Calculated properties

Within PBE, W2Ta2TiZr [#51] (periodic 1/1 multilayer) is found to have an average DOS within approximately ±0.4 eV of the Fermi level of 0.729 states/eV per atom. Within PET-OMat-S (machine-learned potential), Zr3Hf3C2N2 [#148] (periodic 2/2 multilayer) is found to have a bulk modulus K of 186 GPa. Sc2BiYO6 [#187] (periodic 2/2 multilayer) was studied in PBEsol (remark: doubtful: it includes the strain energy of another functional's geometry), where its E_form equals -3.05 eV atom⁻¹. A two-dimensional (2D) nanosheet of InSe (indium monoselenide) (two monolayers stacked with a 180° twist, selenium above selenium) was studied in PBE+D3(BJ), where its lattice constant a equals 4.018 Å, its mean NN distance equals 2.659 Å, its distance between the outermost atomic planes equals 14.48 Å and its interlayer separation d (center to center) equals 9.092 Å. Within r2SCAN, a sheet of FeI2 (two layers, parallel, I over I) is found to have a net magnetic moment μ of 1.33 μB per atom. Within PBE, MnFeB2 [#26] (remark: doubtful: it includes the strain energy of another functional's geometry) is found to have an E_form of -0.44 eV atom⁻¹. Within PBE, WTaS4 [#187] is found to have an average DOS within approximately ±0.4 eV of the Fermi level of 0.327 states/eV per atom. Fe2SbTe [#187] was studied in PBEsol, where its lattice constant a equals 3.967 Å, its c-axis length equals 4.943 Å, its ρ_calc equals 8.898 g/cc, its mean NN distance equals 2.534 Å and its average nearest-neighbor distance around Te (CN = 6) equals 2.601 Å. FeMoCo3Pt3 [P-4m2] (1 + 1 superlattice) was studied in r2SCAN, where its average DOS within approximately ±0.4 eV of the Fermi level equals 0.760 states/eV per atom, its spin polarization near the Fermi level equals -23.63 % and its maximum atom-resolved spin moment equals 3.192 μB. Within PET-OMat-S (machine-learned potential), Pt2NiPdGe4 [Pm] (1 + 1 superlattice) is found to have an E_form of -0.41 eV atom⁻¹. TiTaZr2Si4 [#6] (periodic 1/1 multilayer) was studied in AM05 (remark: doubtful: it includes the strain energy of another functional's geometry), where its E_form equals -0.87 eV atom⁻¹. Within LDA, a two-dimensional (2D) nanosheet of BiSbSe3 (remark: doubtful: it includes the strain energy of another functional's geometry) is found to have an E_form of -0.25 eV atom⁻¹.